Computed values

1. tetragonal ZnCo2Si (P4/mmm, No. 123), (110) surface plane, 3.8 Å film: LDA work function 4.99 eV
2. trigonal Al2AgAu2Mg (P-3m1, No. 164), (11-20) surface plane, 9.0 Å film: r2SCAN work function 4.59 eV
3. trigonal BiSn3Cu2Au2 (P3m1, No. 156), (11-20) surface plane, 8.6 Å film: PBEsol work function 4.50 eV
4. tetragonal MoZrHf (I4mm, No. 107), (100) surface plane, 5.0 Å film: r2SCAN+SOC work function 3.44 eV